First-principles data

Task: estimate the r2SCAN+U result for MoNiO₄ [I4₁md].
Answer: density 5.62 g/cm³ and energy above competing phases 80 meV/atom

Task: estimate the r2SCAN+rVV10 result for PdRb₂Se₂ [Immm].
Answer: formation energy -1.05 eV per atom

Q: What does DFT-r2SCAN give for CuGe₂O₅ [C2/m]?
A: The formation energy is -1.53 eV per atom.

Q: What does DFT-r2SCAN give for MoS2-type ReN₂?
A: The magnetic moment is 0.00 μB per atom.

Q: What does DFT-HSE06 give for Ba3Nb3HO8 [C2/m]?
A: The theoretical band gap is 0.00 eV.

Task: estimate the G₀W₀@HSE06 with spin-orbit coupling result for Sn₂TlSb [Pmmn] (start: HSE06).
Answer: margin of the class by G0W0 0.41 eV, inversion energy by G0W0 (negative if inverted) -1.32 eV and lasting inversion energy by G0W0 -0.41 eV

Task: estimate the r2SCAN+rVV10 result for TiRhS₃ [P1̄] (without spin polarization).
Answer: formation energy -1.11 eV per atom

Q: What does r2SCAN+rVV10 give for Sc₄As₂S₃ [C2]?
A: The volume is 20.9 Å³ per atom.

Task: estimate the r2SCAN+rVV10 result for B₈O₃S₆ [P321].
Answer: volume 14.1 Å³ per atom

Task: estimate the r2SCAN+rVV10 result for AgGaSnO2 [P1].
Answer: density 7.55 g/cm³, energy above competing phases 58 meV/atom, cohesive energy 4.38 eV/atom and states at Fermi level 0.09 per eV per atom

Q: What does PBEsol+DMFT at 600 K with a fixed double counting, paramagnetic give for Be₄Rh₃Fe₂Si [P4/mmm] (double counting: fixed, bands: pbesol, kelvin: 600)?
A: The paramagnet's gap by DMFT is 0.0 eV, the mass enhancement by DMFT is 1.71, the electronic heat capacity coefficient γ by DMFT, per formula unit is 27.6 mJ/(mol K²), the paramagnet's largest lasting local moment along one axis by DMFT is 0.71 μB and the largest instantaneous local moment along one axis by DMFT is 1.80 μB.

Q: What does r2SCAN+rVV10 give for MgPo [F4̄3m] (type: NiAs)?
A: The relative energy of the NiAs-type form is 16 meV per atom.

Q: What does DFT-r2SCAN give for TiTaCr [C2]?
A: The largest atomic moment is 0.87 μB, the magnetisation is 0.00 T and the size of the spin polarisation at Fermi level is 0.00 %.

Task: estimate the r2SCAN+rVV10 result for SnGeO [Cmcm].
Answer: volume 18.8 Å³ per atom

Task: estimate the r2SCAN+rVV10 result for Ga₂ZnTe₄ [Pc].
Answer: density 5.62 g/cm³, energy above competing phases 9 meV/atom and cohesive energy 2.98 eV/atom
Measurements on Ga2ZnTe4 (defect chalcopyrite (uncertain)) find a density of 5.67 g/cm³.

Task: estimate the r2SCAN, with a whole hole result for Ti2V5Al [P4/mmm] (element: Al, hole: whole).
Answer: cross-section at the first peak of the Al K edge with a whole hole 0.266 Mb